Computed values

With HSE06, we obtain for CeAg2CuCl8 (space group P-1) a largest magnitude of the magnetisation integrated over one Cu-centred atomic sphere of 0.64 μB.